First-principles data

Measurements on AgInSe2 (I-42d) find a cohesive energy of 3.122 eV per atom (mass spectrometry). Measurements on AgInSe2 (chalcopyrite, I-42d) find a density of 5.8 g/cm³. AgInSe2 (silver indium diselenide) (R3m) was studied in r2SCAN+rVV10, where its mass density equals 6.42 g/cc, its signed distance to the hull of all other phases (positive above) equals 63 meV/atom and its cohesive energy equals 3.24 eV/atom. Within r2SCAN+rVV10, NaAcS2 (R-3m) is found to have a mass density of 4.84 g/cc, a signed distance to the hull of all other phases (positive above) of 6 meV/atom and a cohesive energy of 4.89 eV/atom. As measured, V2O5 (Pmmn) has a density of 3.357 g/cm³ (rhombic, 291 K). Within r2SCAN+D4, alpha-vanadium(V) oxide is found to have a mass density of 3.46 g/cc and a signed distance to the hull of all other phases (positive above) of 14 meV/atom. Within SCAN, NaPbLaSn(P2S6)2 (P1) is found to have a mass density of 3.58 g/cc. Within r2SCAN, La7Ti8O24 (R32) is found to have a mass density of 5.98 g/cc, a signed distance to the hull of all other phases (positive above) of 2 meV/atom, a cohesive energy of 6.97 eV/atom and a DOS(EF) of 0.23 per eV per atom. Within r2SCAN, Ba3CaAlO4(AsO4) (Pc) is found to have a mass density of 5.10 g/cc, a signed distance to the hull of all other phases (positive above) of 41 meV/atom and a cohesive energy of 5.50 eV/atom. Within r2SCAN, KZnGa3P4 (P3m1) is found to have a mass density of 3.78 g/cc and a cohesive energy of 3.22 eV/atom. Co2Fe3Se13 (C2/c) was studied in r2SCAN, where its mass density equals 6.66 g/cc, its signed distance to the hull of all other phases (positive above) equals 47 meV/atom, its cohesive energy equals 3.35 eV/atom and its DOS(EF) equals 0.26 per eV per atom. MgZnGe (P4/nmm) was studied in r2SCAN, where its mass density equals 5.02 g/cc, its cohesive energy equals 2.47 eV/atom and its DOS(EF) equals 0.222 per eV per atom. Fe3RhO6 (R3) was studied in r2SCAN+U, where its mass density equals 5.91 g/cc and its signed distance to the hull of all other phases (positive above) equals 20 meV/atom. Within r2SCAN+U, Mg2FeNb2O8 (C2/c) is found to have a mass density of 4.76 g/cc and a signed distance to the hull of all other phases (positive above) of 10 meV/atom. Mg2Ti9Co2I5 (P-4m2) was studied in r2SCAN, where its mass density equals 4.39 g/cc, its signed distance to the hull of all other phases (positive above) equals 61 meV/atom, its cohesive energy equals 3.92 eV/atom and its DOS(EF) equals 0.51 per eV per atom. InGa12AlN14 (Pmc2_1) was studied in r2SCAN, where its mass density equals 6.03 g/cc, its signed distance to the hull of all other phases (positive above) equals 11 meV/atom and its cohesive energy equals 4.50 eV/atom. CuCd2GaSe4 (I-42m) was studied in r2SCAN, where its mass density equals 5.56 g/cc, its signed distance to the hull of all other phases (positive above) equals 22 meV/atom and its cohesive energy equals 3.02 eV/atom. Within r2SCAN, Sc2Ni2GeTe (I-42d) is found to have a mass density of 6.39 g/cc, a signed distance to the hull of all other phases (positive above) of 21 meV/atom and a cohesive energy of 4.82 eV/atom. Within r2SCAN+U, CsCuVO4 (Pna2_1) is found to have a mass density of 4.10 g/cc and a signed distance to the hull of all other phases (positive above) of 57 meV/atom.